At the r2SCAN level, Sr2ZrRh4Sb3 [P-4m2] shows an absolute value of eQV_zz/h at the zirconium nucleus of 29.8 MHz and a highest nuclear quadrupole resonance frequency of zirconium of 8.93 MHz.
According to r2SCAN, Lu2Zr2O7 [C2/m] has an absolute value of eQV_zz/h at the zirconium nucleus of 22.1 MHz and a highest nuclear quadrupole resonance frequency of zirconium of 6.29 MHz.
According to r2SCAN, BaZn3Sn3 [R-3m] has an absolute value of eQV_zz/h at the zinc nucleus of 10.5 MHz, a highest nuclear quadrupole resonance frequency of zinc of 2.93 MHz, an electric field gradient V_zz at Sn of -15.6 ×10²¹ V/m² and a tin electric field gradient (EFG) asymmetry parameter of 0.96.
According to r2SCAN, U2Co2In [P4/mbm] has an absolute value of eQV_zz/h at the indium nucleus of 149 MHz and a highest nuclear quadrupole resonance frequency of indium of 24.9 MHz.